DFT results

Q: What does BEEF-vdW give for the (110) face of GeTe₂ (space group I4̄2d) (10.3 Å film)?
A: The electron affinity χ is 4.87 eV.

Task: estimate the optPBE-vdW result for the (010) surface of In3PSb2 (space group Cm) (20.1 Å film).
Answer: electron affinity χ 4.46 eV

Task: estimate the DFT (PBEsol) result for the (112̄0) face of CsIF₆ (space group R3̄) (4.1 Å film).
Answer: electron affinity χ 3.44 eV

Q: What does HSE06 hybrid DFT give for the (010) face of CsPbAs (space group R3m) (19.6 Å film)?
A: The electron affinity χ is 2.18 eV.

Q: What does DFT-LDA give for the (11-20) surface of TlCdInBr6 (space group P312) (10.5 Å film)?
A: The electron affinity χ is 4.26 eV.

Q: What does DFT (PBEsol) give for the (112̄0) face of Tl₃AsSe₃ (space group R3m) (4.9 Å film)?
A: The electron affinity χ is 2.84 eV.

Q: What does HSEsol give for the (100) face of Ga₅As₂Sb₃ (space group I4̄m2) (4.2 Å film)?
A: The electron affinity χ is 3.78 eV.

Task: estimate the DFT (PBEsol) result for the (001) face of CaV₂O₆ (space group C2/c) (8.3 Å film).
Answer: electron affinity χ 4.26 eV

Task: estimate the DFT-LDA result for the (010) face of Ga₃AlN₂As₂ (space group Cm) (5.3 Å film).
Answer: electron affinity χ 4.56 eV

Q: What does WC give for the (100) face of Li₂MgTiO₄ (space group I4̄m2) (6.0 Å film)?
A: The electron affinity χ is 3.54 eV.

Task: estimate the HSE06 hybrid DFT result for the (100) face of Ba₄CaF₁₀ (space group I4/m) (9.5 Å film).
Answer: electron affinity χ 1.07 eV

Task: estimate the HSE06 hybrid DFT result for a sheet of In₂Po₅.
Answer: electron affinity χ 3.52 eV